Calculated properties

PBE0-D3(BJ) predicts that gaseous Bi(OH)2 has a d_Bi-O (central atom-ligand bond) of 2.065 Å, an IAO charge on the central Bi of 0.97 e and a q_Bader(Bi), central atom of 1.19 e.